Simulation summary

Q: What does r2SCAN+rVV10 give for PtSe5V in Cmcm?
A: The wavelength at the reflectance minimum is 600 nm and the dip reflectance is 44 %.

Task: estimate the r2SCAN+rVV10 result for Cs3I9Sn2 in P-3m1.
Answer: wavelength at the reflectance minimum 610 nm and dip reflectance 11 %